Computed values

Nb5V (Cmmm); HSE12+SOC (remark: doubtful: it relaxed to a cell whose proportions differ from the given one's by over 8%); calculated band gap Eg: 0.0 eV
Ti2AlAg (P4/mmm); MS2; calculated band gap Eg: 0.0 eV